| Compound | Symmetry | Method | Energy relative to the composition-weighted average of Na2TiTeO6 and Li2TiTeO6 in their R3 forms [meV/atom] |
|---|---|---|---|
| NaLiTiTeO6 | R3 | RPA@r2SCAN | 5.917 |